| Crystal | Case | Functional | Remark | Result |
|---|---|---|---|---|
| clean β-Ga2O3(010) surface | N atom (in C4H12N2Si; bonded to 2 C and Si) of reacted SiH(NMe2)3 (split into C4H12N2Si (on Ga and O), H (on Ga) and C2H6N (on Ga)), adsorbate coverage of 0.73 per nm² | r2SCAN ΔSCF on r2SCAN+rVV10 geometries | not checked against measurements; the surface is metastable, as it has a lower form; other products may be lower | N 1s XPS chemical shift vs. gas-phase SiH[N(CH3)2]3 (N bonded to 2 C and Si) 0.83 eV; initial-state contribution to the N 1s core-level shift relative to N bonded to 2 C and Si in gas-phase SiH(NMe2)3 1.84 eV; final-state (screening) part of the N 1s shift relative to N bonded to 2 C and Si in gaseous SiH(NMe2)3 -1.01 eV |
| pristine GaN (10-10) facet | N atom (bonded to N and O) of intact adsorbed N2O, adsorbate coverage of 1.01 per nm² | HSE06 ΔSCF on r2SCAN+rVV10 geometries | not checked against measurements; less sure, as electrons probably drifted into a level that the hole pulls down | core-level N 1s binding-energy shift (relative to N bonded to N and O in gaseous N2O) -7.26 eV |
| bare anatase TiO2(101) | N atom (bonded to 2 H and C, and to Ti of the surface) of intact adsorbed aniline, coverage 0.86 per nm² | HSE06 ΔSCF on r2SCAN+rVV10 geometries | not checked against measurements | ΔBE(N 1s) vs. N bonded to 2 H and C in C6H5NH2(g) 0.51 eV |
| bare Ge(100), with buckled dimers (p(2×2)) | N atom (in C6H18N3Ti; bonded to 2 C and Ti; one of 2 alike) of the adsorbed product of the step Ti(NMe2)4 → Ti(NMe2)3* + NMe2*, coverage 0.78 per nm² | r2SCAN ΔSCF on r2SCAN+rVV10 geometries | not checked against measurements; the product may have lower forms | ΔEB(N 1s) relative to N bound to 2 C and Ti in TDMAT vapor 0.32 eV; initial-state part of the N 1s shift (relative to N bonded to 2 C and Ti in gaseous Ti(NMe2)4) 2.07 eV; final-state (screening) part of the N 1s shift (relative to N bonded to 2 C and Ti in gaseous Ti(NMe2)4) -1.75 eV |
| bare MgO(100) | N atom (in a molecule with no bond to the surface; bonded to 2 C and Hf; one of 3 alike) of intact adsorbed HfCp(NMe2)3, coverage 0.71 per nm² | PBEsol ΔSCF on r2SCAN+rVV10 geometries | not checked against measurements | N 1s core-level shift (CLS) vs. N bonded to 2 C and Hf in gas-phase CpHf(NMe2)3, averaged over 3 such atoms 0.01 eV |
| hydroxylated monoclinic HfO2(-111), with 2.3 terminal OH, 2.3 bridging OH and 2.3 H2O per nm² | N atom (in C8H26N4Zr; bonded to 2 C and Zr; one of 2 alike) of reacted Zr(NMe2)4 (turned into C8H26N4Zr (with H2 from the slab, on O)), coverage 0.76 per nm² | r2SCAN ΔSCF on r2SCAN+rVV10 geometries | not checked against measurements; other products may be lower | N 1s XPS chemical shift referenced to nitrogen bonded to 2 C and Zr in gaseous tetrakis(dimethylamido)zirconium(IV) 0.63 eV; ΔEB(N 1s), initial-state part (vs. N bound to 2 C and Zr in gas-phase Zr(NMe2)4) 1.47 eV; screening part of the nitrogen 1s chemical shift, ref. N bound to 2 C and Zr in gaseous TDMAZ -0.84 eV |
| pristine InP (110) facet | N atom (in C6H18N3Sn; bonded to 2 C and Sn) of reacted Sn(NMe2)4 (split into C6H18N3Sn (on In) and C2H6N (on P)), adsorbate coverage of 0.68 per nm² | r2SCAN ΔSCF on r2SCAN+rVV10 geometries | not checked against measurements; other products may be lower | N 1s CLS w.r.t. N coordinated to 2 C and 1 Sn in a free Sn(NMe2)4 molecule -1.15 eV; initial-state N 1s binding-energy shift vs. N bound to 2 C and Sn in gas-phase TDMASn 0.04 eV; screening contribution to the N 1s binding-energy shift relative to N bonded to 2 C and Sn in tetrakis(dimethylamido)tin vapour -1.19 eV |
| bare Cu(111) slab | N atom (bonded to 2 C and Ge; N-C 1.47 to 1.48 Å, N-Ge 1.89 Å) of intact adsorbed Ge(NMe2)4, adsorbate coverage of 1.14 per nm² | PBEsol ΔSCF on r2SCAN+rVV10 geometries | not checked against measurements; the hole is probably overscreened in this small cell | core-level N 1s binding-energy shift (relative to N bonded to 2 C and Ge in gaseous Ge(NMe2)4, after adding the adsorbate-free surface's work function) 0.48 eV |
| (0001) face of wurtzite-structure ZnO after hydroxylation, carrying 5.6 OH bridges per nm² | N atom (in C9H17N2Zr; bonded to 2 C and Zr, and to Zn of the surface; one of 2 alike) of the adsorbed product of the step O-H* + ZrCp(NMe2)3 → O-Zr(C5H5)(NMe2)2* + HNMe2, adsorbate coverage of 0.92 per nm² | PBEsol ΔSCF on r2SCAN+rVV10 geometries | not checked against measurements; the slab has an unscreened polarization field; the product may have lower forms | N 1s CLS relative to gas-phase ZrCp(NMe2)3 reference (N bonded to 2 C and Zr, mean over 3 atoms) -1.83 eV |
| SiO2 on the polar faces of GaN | N atom (bonded to 1 Si at 1.68 Å and 3 Ga at 2.05 to 2.07 Å; bonded to the added Si; 1.4 Å into the GaN from the interface at the Ga face (0001) of GaN) at a Ga dangling bond (backed by three N) with Si in place of the Ga (charge +2; 1.3 Å into the GaN from the interface at the Ga face (0001) of GaN) in a stack | r2SCAN ΔSCF on HSE06 geometries | atoms' shifts narrowly missed their lab check; one small model of the interface | XPS binding-energy shift of N 1s from the same atom's defect-free value 1.85 eV |
| bare C54-phase TiSi2(001) | N atom (in C9H17N2Zr; bonded to 2 C and Zr) of reacted ZrCp(NMe2)3 (split into C9H17N2Zr (on Si and Ti) and C2H6N (on Ti)), adsorbate coverage of 0.64 per nm² | RPBE ΔSCF on r2SCAN+rVV10 geometries | not checked against measurements; the thin slab distorts; the surface is metastable, as it has a lower form; other products may be lower | core-level N 1s binding-energy shift (relative to N bonded to 2 C and Zr in gaseous ZrCp(NMe2)3, a mean over 3 such atoms, after adding the adsorbate-free surface's work function) -1.25 eV |
| hydroxylated (111) surface of bixbyite-type In2O3 with a bridging OH coverage of 3.4 nm⁻² | N atom (in C4H13N2OSn; bonded to 2 C and Sn; accepting an H bond from O) of the adsorbed product of the step O-Sn(NMe2)3* + H2O → O-Sn(NMe2)2(OH)* + HNMe2 (earlier: Sn(NMe2)4 binds at O-H and loses NMe2 as HNMe2), adsorbate coverage of 0.56 per nm² | r2SCAN ΔSCF on r2SCAN+rVV10 geometries | not checked against measurements; the product may have lower forms | N 1s CLS w.r.t. N coordinated to 2 C and 1 Sn in a free Sn(NMe2)4 molecule -0.70 eV; initial-state N 1s binding-energy shift vs. N bound to 2 C and Sn in gas-phase TDMASn 0.28 eV; screening contribution to the N 1s binding-energy shift relative to N bonded to 2 C and Sn in tetrakis(dimethylamido)tin vapour -0.98 eV |